DFT results

A dilute Si solute in CoFe₂Se₄ (C2/m, #12) was studied in r2SCAN meta-GGA (remark: it replaces Fe), where its enthalpy of solution at saturation equals 0.81 eV and its misfit volume ΔV equals 7.1 Å³ per solute atom.
Within r2SCAN meta-GGA, dilute Ba on the Ti site (BaTi) in FeB-type TiB is found to have an enthalpy of solution at saturation of 7.59 eV and a misfit volume ΔV of 11.2 Å³ per solute atom.
A dilute Mg solute in FeNi₃ (I4/mmm, #139) was studied in r2SCAN meta-GGA (remark: it replaces Fe), where its enthalpy of solution at saturation equals 0.78 eV and its misfit volume ΔV equals 3.5 Å³ per solute atom.
Within r2SCAN meta-GGA, a dilute Si solute in NbPd₂ (Immm, #71) (remark: it replaces Pd) is found to have an enthalpy of solution at saturation of 0.85 eV and a misfit volume ΔV of -1.3 Å³ per solute atom.
Within r2SCAN meta-GGA, a dilute Mn solute in CaBe2Ge2-type SrPd₂Sb₂ (remark: it replaces Pd) is found to have an enthalpy of solution at saturation of 0.17 eV, a misfit volume ΔV of 3.4 Å³ per solute atom and an impurity moment μ_imp of 4.0 μB.
Within r2SCAN meta-GGA, a dilute Sn solute in monoclinic Nb6C5 (C2/m) (remark: it replaces Nb) is found to have an enthalpy of solution at saturation of 4.14 eV and a misfit volume ΔV of 2.2 Å³ per solute atom.
A dilute Al solute in Nb₂CS MAX phase was studied in r2SCAN meta-GGA (remark: it replaces S), where its enthalpy of solution at saturation equals 1.32 eV and its misfit volume ΔV equals 1.9 Å³ per solute atom.
A dilute Pd solute in Mo₆SbS₈ (R3̄, #148) was studied in r2SCAN meta-GGA (remark: it replaces Sb), where its enthalpy of solution at saturation equals 0.36 eV and its misfit volume ΔV equals -2.5 Å³ per solute atom.
Within r2SCAN meta-GGA, a dilute Se solute in lautite (CuAsS) (Pnma, #62) (remark: it replaces S) is found to have an enthalpy of solution at saturation of 0.03 eV and a misfit volume ΔV of 5.9 Å³ per solute atom.
A dilute Au solute in Ni₄Ge₃Si (P2₁/m, #11) was studied in r2SCAN meta-GGA (remark: it replaces Ni), where its enthalpy of solution at saturation equals 0.88 eV and its misfit volume ΔV equals 9.5 Å³ per solute atom.
Within r2SCAN meta-GGA, a dilute Ga solute in BaMg₂Ge₂ (I4/mmm, #139) (remark: it replaces Ge) is found to have an enthalpy of solution at saturation of 0.11 eV and a misfit volume ΔV of 2.0 Å³ per solute atom.
A dilute Si solute in Ti₄Ni₂O (Fd3̄m, #227) was studied in r2SCAN meta-GGA (remark: it replaces Ni), where its enthalpy of solution at saturation equals 0.18 eV and its misfit volume ΔV equals 0.2 Å³ per solute atom.
Within r2SCAN meta-GGA, a dilute Ru solute in Fe2CoGe (F-43m) (remark: it replaces Fe) is found to have an enthalpy of solution at saturation of 0.27 eV, a misfit volume ΔV of 3.8 Å³ per solute atom and an impurity moment μ_imp of 0.1 μB.
Within r2SCAN meta-GGA, a dilute Al solute in SrMg₄Sn₂ (P4₂/mnm, #136) (remark: it replaces Sn) is found to have an enthalpy of solution at saturation of 0.33 eV and a misfit volume ΔV of -4.0 Å³ per solute atom.
A dilute Sb solute in Ta5N6 (P63/mcm) was studied in r2SCAN meta-GGA (remark: it replaces Ta), where its enthalpy of solution at saturation equals 4.34 eV and its misfit volume ΔV equals 6.1 Å³ per solute atom.
Within r2SCAN meta-GGA, a dilute Sb solute in Ti₃AlC₄ (Pm3̄m, #221) (remark: it replaces Al) is found to have an enthalpy of solution at saturation of 2.01 eV and a misfit volume ΔV of 6.0 Å³ per solute atom.
Within r2SCAN meta-GGA, a dilute Al solute in C49 ZrSi₂ (remark: it replaces Si) is found to have an enthalpy of solution at saturation of -0.04 eV and a misfit volume ΔV of 2.2 Å³ per solute atom.
A dilute Ag solute in orthorhombic SrRuO₃ was studied in r2SCAN meta-GGA (remark: it replaces Sr), where its enthalpy of solution at saturation equals 0.81 eV and its misfit volume ΔV equals -4.0 Å³ per solute atom.
Within r2SCAN meta-GGA, a dilute Pd solute in Cr₂N (P3̄1m, #162) (remark: it replaces Cr) is found to have an enthalpy of solution at saturation of 1.74 eV and a misfit volume ΔV of 6.6 Å³ per solute atom.
Within r2SCAN meta-GGA, a dilute Sc solute in Cu2GeS3 (Imm2) (remark: it replaces Ge) is found to have an enthalpy of solution at saturation of 0.92 eV and a misfit volume ΔV of 7.0 Å³ per solute atom.
Within r2SCAN meta-GGA, a dilute Cu solute in YB₄ (P4/mbm, #127) (remark: it replaces Y) is found to have an enthalpy of solution at saturation of 1.33 eV and a misfit volume ΔV of 0.0 Å³ per solute atom.
Within r2SCAN meta-GGA, a dilute Co solute in AlTi4N3 (P63/mmc) (remark: it replaces Al) is found to have an enthalpy of solution at saturation of 1.50 eV, a misfit volume ΔV of -1.7 Å³ per solute atom and an impurity moment μ_imp of 2.0 μB.
A dilute Cu solute in V3Se4 (C2/m) was studied in r2SCAN meta-GGA (remark: it replaces V), where its enthalpy of solution at saturation equals 0.59 eV and its misfit volume ΔV equals -2.6 Å³ per solute atom.
Within r2SCAN meta-GGA, a dilute Mg solute in cubic TiAl₃ (remark: it replaces Ti) is found to have an enthalpy of solution at saturation of 0.29 eV and a misfit volume ΔV of 5.5 Å³ per solute atom.